With optB88-vdW, we obtain for a sheet of Ni2SeTe (R3m) (1 layer) (remark: doubtful: it includes the strain energy of another functional's geometry) an enthalpy of formation of 0.06 eV/atom.
Calculations on neutral antisite As on the Al sublattice (AsAl) (next to 3 As and 1 P) in ordered AlP$_{0.2}$As$_{0.8}$ (I$\bar{4}$) (30-atom cell, from the pure elements) with DFT (PBEsol) yield a defect formation energy of 2.31 eV.